When hexagonal LiZnSb [P63mc] is calculated with r2SCAN meta-GGA, the volumetric heat capacity at 298 K in the harmonic approximation (r2SCAN) is 1.94 MJ/(m³·K).
We ran r2SCAN meta-GGA on KLiTe [P4/nmm, no. 129] and found that its volumetric heat capacity at 298 K in the harmonic approximation (r2SCAN) is 1.30 MJ/(m³·K).
When LiBaAs [P$\bar{6}$m2, no. 187] is calculated with r2SCAN meta-GGA, the volumetric heat capacity at 298 K in the harmonic approximation (r2SCAN) is 1.40 MJ/(m³·K).